Task: estimate the HSE06 on r2SCAN+rVV10 geometries result for a Pca2_1 HfO₂ (001) slab in vacuum (6 cation layers) (bulk P ∥ c, 4 H₂O/face taken up in a 26 Å² cell, P+ and P− faces as cut) (remark: not checked against measurements; the film left that phase as it relaxed, and what it became depends on the search; some molecules are loosely bound and turn easily; sensitive to the arrangement of H).
Answer: vacuum level at the polarization's positive face minus that at its negative face -1.57 eV

Q: What does HSE06 + one-dimensional multiphonon theory give for Si-site vanadium paired with H in an interstitial position in 4H-SiC in P6₃mc (h configuration on the Si sublattice, M(q = 0) = 2 μ_B, M(q = -1) = 1 μ_B, with the q = 0 state metastable) (remark: a lower electronic state was found; one vibration describes it poorly; such values missed their lab check badly, and real capture can be far faster)?
A: The direct multiphonon capture cross-section at 300 K (electron capture at charge 0) is 8.2e-16 cm², the direct multiphonon capture cross-section at 150 K (electron capture at charge 0) is 9.6e-17 cm², the direct multiphonon capture cross-section at 450 K (electron capture at charge 0) is 2.1e-15 cm², the direct multiphonon capture coefficient at 300 K (electron capture at charge 0) is 1.6e-08 cm³/s and the activation energy of the capture cross-section near 300 K (electron capture at charge 0) is 0.08 eV.